- gas-phase reaction CoCp(CO)(PEt3) → CoCp(CO) + PEt3: PBE0-D3(BJ) Co-P distance to the leaving ligand in the reactant 2.121 Å, total Wiberg-Mayer bond order to the leaving ligand 0.64, relaxed force constant of the bond that breaks 205 N/m, Bader charge on the leaving ligand in the reactant 0.26 e, electronic dissociation energy to unrelaxed fragments 176 kJ/mol